DFT results

Calculations on BaSrRh2Co2As4 [C222] with AM05 yield an electronic density of states near the Fermi level (within about 0.4 eV) of 0.770 states/eV per atom.

Calculations on C₇Cr₂Si₂Ti₃ [R3m] (in the Ti₃Mo₂Si₂C₇ lattice) with r2SCAN+rVV10 yield an electronic density of states near the Fermi level (within about 0.4 eV) of 0.161 states/eV per atom, a degree of spin polarisation around EF of 44.92 % and a maximum site-projected spin moment of 2.032 μ_B.